Calculated properties

AgCu<sub>2</sub>AsTe<sub>4</sub> in I-42m, neutral copper vacancy (V<sub>Cu</sub>), μ_Cu at the Cu-rich limit / r2SCAN+rVV10 / energy of formation: 0.19 eV
stannite CuZn<sub>2</sub>GaSe<sub>4</sub>, neutral selenium vacancy (V<sub>Se</sub>), μ_Se at the Se-rich limit / hybrid DFT (HSE06) / energy of formation: 3.24 eV
Ba2IrO4 in I4/mmm, neutral O vacancy, O-rich / DFT (r2SCAN) / energy of formation: 3.22 eV
Mg<sub>2</sub>CdZn<sub>2</sub>Se<sub>5</sub> in Imm2, neutral selenium vacancy (V<sub>Se</sub>), μ_Se at the Se-rich limit / r2SCAN+rVV10 / energy of formation: 3.15 eV
In<sub>2</sub>TeSe in R3m, neutral selenium vacancy (V<sub>Se</sub>), μ_Se at the Se-rich limit / DFT (r2SCAN) / energy of formation: 2.99 eV
V3SiN in Cmcm, neutral N vacancy, N-rich / DFT (r2SCAN) / energy of formation: 2.71 eV
DyAsO<sub>4</sub> in I4<sub>1</sub>/amd, neutral oxygen vacancy (V<sub>O</sub>), μ_O at the O-rich limit / DFT (r2SCAN) / energy of formation: 3.10 eV
FeRh<sub>5</sub>Ga<sub>4</sub> in P4/mmm, neutral rhodium vacancy (V<sub>Rh</sub>), μ_Rh at the Rh-rich limit / r2SCAN+rVV10 / energy of formation: 1.23 eV
Al<sub>2</sub>Si<sub>4</sub>O<sub>10</sub>(O<sub>2</sub>) in P-1, neutral aluminum vacancy (V<sub>Al</sub>), μ_Al at the Al-rich limit / r2SCAN+rVV10 / energy of formation: 11.31 eV
ZnAlAsSe in R3m, neutral Se vacancy, Se-rich / r2SCANh / energy of formation: 4.26 eV
LaVO<sub>4</sub> in P2<sub>1</sub>/c, neutral vanadium vacancy (Vac<sub>V</sub>), μ_V at the V-rich limit / DFT (r2SCAN) / energy of formation: 12.48 eV
BaSr<sub>2</sub>(PO<sub>4</sub>)<sub>2</sub> in R-3m, neutral barium vacancy (V<sub>Ba</sub>), μ_Ba at the Ba-rich limit / DFT (r2SCAN) / energy of formation: 11.35 eV
CdSiP<sub>2</sub> chalcopyrite, neutral cadmium vacancy (V<sub>Cd</sub>), μ_Cd at the Cd-rich limit / r2SCAN+rVV10 / energy of formation: 3.18 eV
wolframite-type ScTaO<sub>4</sub>, neutral oxygen vacancy (V<sub>O</sub>), μ_O at the O-rich limit / DFT (r2SCAN) / energy of formation: 6.57 eV
CdSnAsP in I2<sub>1</sub>2<sub>1</sub>2<sub>1</sub>, neutral cadmium vacancy (V<sub>Cd</sub>), μ_Cd at the Cd-rich limit / r2SCAN+rVV10 / energy of formation: 2.44 eV
hollandite BaRu<sub>6</sub>O<sub>12</sub> in P4/n, neutral oxygen vacancy (V<sub>O</sub>), μ_O at the O-rich limit / DFT (r2SCAN) / energy of formation: 3.17 eV
V<sub>8</sub>GaC<sub>4</sub> in C2/m, neutral carbon vacancy (Vac<sub>C</sub>), μ_C at the C-rich limit / DFT (r2SCAN) / energy of formation: 2.33 eV
Li<sub>2</sub>CaO<sub>2</sub> in P-3m1, neutral oxygen vacancy (V<sub>O</sub>), μ_O at the O-rich limit / DFT (r2SCAN) / energy of formation: 7.27 eV
NiTi<sub>2</sub>O<sub>5</sub> in Cmcm, neutral oxygen vacancy (V<sub>O</sub>), μ_O at the O-rich limit / DFT (r2SCAN) / energy of formation: 4.92 eV
Sc<sub>2</sub>ZrN<sub>2</sub> in Immm, neutral nitrogen vacancy (V<sub>N</sub>), μ_N at the N-rich limit / DFT (r2SCAN) / energy of formation: 4.70 eV
AgCdGaTe<sub>3</sub> in Cm, neutral tellurium vacancy (V<sub>Te</sub>), μ_Te at the Te-rich limit / r2SCAN+rVV10 / energy of formation: 1.80 eV
Ag2MgSiSe4 in I-42m, neutral Se vacancy, Se-rich / r2SCAN+rVV10 / energy of formation: 2.27 eV
FeTi2O5 in Cmcm, neutral Fe vacancy, Fe-rich / r2SCAN+U / energy of formation: 1.91 eV
CdIn<sub>2</sub>Se<sub>4</sub> in I-42m, neutral indium vacancy (V<sub>In</sub>), μ_In at the In-rich limit / r2SCAN+rVV10 / energy of formation: 4.30 eV